{"formula": "gaseous SnHBr2", "case": "name: dibromohydridotin", "xc": "ωB97M-V//ωB97X-D3(BJ)", "remark": "not checked against measurements", "vertical IE [eV]": 8.87, "adiabatic ionisation potential (AIP) [eV]": 7.96, "electron affinity at the fixed neutral geometry [eV]": 2.57, "adiabatic electron affinity EA_ad [eV]": 3.29, "vertical detachment energy (VDE) of the anion [eV]": 3.73}
{"formula": "bare RuAl (110) substrate", "case": "C atom (bonded to 3 H and Si; one of 2 alike) of intact adsorbed SiMe2Cl2, surface coverage 1.00 nm⁻²", "xc": "r²SCAN ΔSCF on r²SCAN+rVV10 geometries", "remark": "its lab check passed, but had no case like this; at best metastable, as a reacted form is lower; the hole is probably overscreened in this small cell", "C 1s binding energy (referenced to the Fermi level, calibrated to one measured line) [eV]": 285.04}
{"formula": "second intermediate in the aqueous cleavage of the Si-N bond of Si(NH2)F2-NHSiH3 (a cluster model of silicon nitride) by F⁻", "case": "3 further explicit waters, etchant at 1 mol/L, associative path; at this point: adduct", "xc": "B3LYP-D4/C-PCM", "Si–N distance to the leaving group [Å]": 1.736, "Si–O bond distance (new bond) [Å]": 1.686, "angle subtended at the central atom by the added group and the leaving group [degrees]": 121}
{"formula": "a-SiO₂ (4.1 OH/nm²)", "case": "reaction O-H* + Hf(NMe2)4 → O-Hf(NMe2)3* + HNMe2 (Hf(NMe2)4 = tetrakis(dimethylamido)hafnium) at a full inhibitor layer of pivalic acid (bound by tBuCOOH + OH* → C5H9O2* + H2O; 2.8 per nm²), less one molecule per cell,, 1.45 nm² surface unit cell", "xc": "ωB97M-V//r²SCAN+rVV10", "remark": "not checked against measurements; from a constrained structure, not a true saddle; one patch of a glass that a learned potential made; the slab has a lower form; the true top may be higher", "energy of the transition state with respect to the separated reactants [eV]": -0.84, "surface reaction barrier starting from the adsorbed state [eV]": 0.24}
{"formula": "Si-C bond-breaking step in wet etching of SiCN (modeled by the Si(NH₂)₃-CH₂SiH₃ cluster) by liquid water", "case": "pure water, 3 explicit water molecules added, via the associative pathway", "xc": "ωB97M-V/SMD//B3LYP-D4", "remark": "this method missed its lab check; probably overstates the barrier, as another protonated group would leave first", "electronic part (gas phase) of the Gibbs activation barrier at 25 °C [kJ/mol]": 105.6, "implicit solvation contribution to the free energy barrier at 25 °C [kJ/mol]": 12.3, "zero-point energy contribution to the Gibbs free energy of activation at 25 °C [kJ/mol]": 2.6, "finite-temperature enthalpy correction to the Gibbs free energy barrier (without ZPVE) at 25 °C [kJ/mol]": -7.9, "entropic contribution (−TΔS‡) to the Gibbs free energy of activation at 25 °C [kJ/mol]": 18.3}
{"formula": "bare Co(0001)", "case": "ordered monolayer of the carboxylic acid C7H6O2 (R-COOH → RCOO* + ½ H2, R = phenyl), 3.17 molecules per nm², 1 per cell", "xc": "rev-vdW-DF2", "remark": "this kind of calculation missed its lab check; such tilts were far too large", "θ_tilt of the chains (vs surface normal) [degrees]": 8}
{"formula": "low-density a-InGaZnO₄ (ρ = 5.24 g/cm³)", "case": "O atom (neighbours Ga at 1.81 Å (which has 3 O), Zn at 1.97 Å (4 O), Zn at 1.99 Å (4 O); 2.62 Å from the defect) at an O vacancy (charge +1; the missing O was bonded to 2 Ga and 1 Zn; nearest metals Ga at 1.8 Å, Ga at 1.8 Å, Zn at 2.2 Å, Ga at 3.2 Å and In at 3.4 Å)", "xc": "r2SCAN", "remark": "not checked against measurements; a learned potential made the glass; this form is never the stable one in HSE06", "A_iso(¹⁷O) [MHz]": -59.4, "principal value of A(¹⁷O) with the smallest magnitude [MHz]": -46.2, "¹⁷O hyperfine coupling A_yy (intermediate-magnitude principal value) [MHz]": -46.8, "principal value of A(¹⁷O) with the largest magnitude [MHz]": -85.3}
{"formula": "otherwise hydrogen-covered germanium (001)-(2×1) surface", "case": "reaction GeH3* + H* → GeH2* + H2(g) (elimination from an adsorbed fragment; the group's H leaves with the other site's H) at neighbouring atoms of two dimers in one row (Ge-GeH3 and Ge-H), surface cell area 2.56 nm²", "xc": "HSE06-D3(BJ)//r²SCAN+rVV10", "remark": "not checked against measurements; includes a rearrangement after desorption", "ΔE_des of the gaseous product [eV]": -1.25}